First-principles data

At the r2SCAN meta-GGA level, the (0001) facet of Hf3Sc5N8 (No. 166) (terminated by half a plane of Sc, with 4 N beneath) shows a work function of 3.55 eV.

According to r2SCAN with HSE06 band edges, a F-on-O substitution in WCoLa3O6S3 (No. 176) (at the defect's most favorable μ limit) (remark: further charges may be stable) has a formation energy E_f of the defect with charge +1 for a Fermi level at the top of the valence band of -0.61 eV.

According to r2SCAN+rVV10 with HSE06 band edges, wurtzite GaSb (P63mc) has a p-type pinning energy E_pin(p) − E_VBM of -0.99 eV and an n-type doping limit below the CBM of -0.15 eV.

According to r2SCAN+U, the (1 0 0) facet of trirutile cobalt tantalate (terminated by 3 O, with CoTa2 beneath) has an E_surf of 1.26 J/m2.

At the HSE06 hybrid DFT level, an O monovacancy in Pt3Mg2O8 (No. 12) (4i position, fractional coordinates 0.1, 0, 0.36) (remark: further charges may be stable) shows a (-1/0) charge transition level above the VBM of 2.13 eV, a (-1/0) charge transition level below the CBM of 0.91 eV, a (-2/-1) charge transition level above the VBM of 2.72 eV and a (-2/-1) charge transition level below the CBM of 0.32 eV.

According to r2SCAN meta-GGA, the (0 1 0) facet of V5Ge (No. 65) (V-terminated, with V and V beneath and, on the other side, VGe-terminated, with V beneath) has a surface energy γ̄ (mean of top and bottom surfaces) of 2.05 J/m2 and an azimuthally averaged mean surface stress (tensile > 0) of 1.8 N/m.

According to r2SCAN meta-GGA, the (1 1 0) facet of Tl5Th3 (No. 63) (Tl-terminated, with Tl and 2 Th beneath) has a change in distance of the outermost Tl atoms from the slab midplane on relaxation of 0.01 Å.

According to r2SCAN with HSE06 band edges, a Se-on-P substitution in Cd3Ag2P10 (No. 160) (Wyckoff position 9b at (0.18, 0.82, 0.24), most favourable chemical potential limit for the defect) has a formation energy E_f of the defect with charge +1 for a Fermi level at the top of the valence band of 0.61 eV, a formation energy E_f of the defect with charge 0 for a Fermi level at the top of the valence band of 1.84 eV and a formation energy E_f of the defect with charge -1 for a Fermi level at the top of the valence band of 3.16 eV.

According to r2SCAN+rVV10, ZnTeI (No. 12) has a nearest-neighbour bond length d(Zn–Te) of 2.64 Å and a nearest-neighbour bond length d(Zn–I) of 2.65 Å.

At the r2SCAN with HSE06 band edges level, H vacancy in K2LiAlH6 (R-3m) (site 18h at 0.14 0.86 0.46) shows a (0/+1) charge transition level above the VBM of 2.48 eV and a (0/+1) charge transition level below the CBM of 1.21 eV.

According to HSE06 hybrid DFT, a Nb-on-Ti substitution in sphene (calcium titanium silicate) (No. 15) (remark: further charges may be stable) has a (0/+1) charge transition level above the VBM of 4.03 eV and a (0/+1) charge transition level below the CBM of 0.66 eV.

At the r2SCAN meta-GGA level, a neutral vanadium monovacancy in cubic hafnium pyrovanadate (No. 205) (V-rich) shows an unrelaxed defect formation energy of 17.99 eV and a variation of the total magnetic moment of 1 Bohr magnetons.

At the HSE06 hybrid DFT level, a pair made of a Zr-on-Hf substitution and a Ta-on-Hf substitution in baddeleyite-type hafnia shows a pairing energy (positive if bound) for Ta_{Hf}[+1] + Zr_{Hf}[0] ⇌ (Ta_{Hf}-Zr_{Hf})[+1] of 0.01 eV, a pairing energy (positive if bound) for Ta_{Hf}[0] + Zr_{Hf}[0] ⇌ (Ta_{Hf}-Zr_{Hf})[0] of 0.01 eV and a pairing energy (positive if bound) for Ta_{Hf}[-1] + Zr_{Hf}[0] ⇌ (Ta_{Hf}-Zr_{Hf})[-1] of 0.04 eV.

At the r2SCAN+rVV10 with HSE06 band edges level, C on P's site in K4BeP2 (R-3m) (in the growth that favours it most) shows a ΔH_f (E_F = E_VBM + E_g/2) of 3.15 eV.

According to DD-RSH-CAM, C on As's site in BeCdSn2As4 (I-4) has a (-1/0) charge transition level above the VBM of 0.02 eV and a (-1/0) charge transition level below the CBM of 0.84 eV.

According to r2SCAN+U, the (0 0 1) facet of ferric vanadate (FeVO4) (No. 63) (terminated by half a plane of Fe, with O beneath) has an azimuthally averaged tensile surface stress of 0.0 N/m.